DFT results

1. amorphous InGaZnO<sub>4</sub> quenched at 270 K/ps, O atom (of a hydroxyl; neighbours In at 2.10 Å (which has 6 O), In at 2.13 Å (5 O); H at 0.977 Å; 0.98 Å from the defect) at an O vacancy holding two H (charge +2; as one H on metal and a hydroxyl; the missing O was bonded to 3 Zn; nearest metals Zn at 1.8 Å, Zn at 2.2 Å, Zn at 2.5 Å, Zn at 3.2 Å and In at 3.7 Å): r2SCAN (remark: such values missed their lab check; a learned potential made the glass; the sign means little, as η is near 1) quadrupole coupling C_Q of ¹⁷O 6.11 MHz, field-gradient asymmetry η 0.91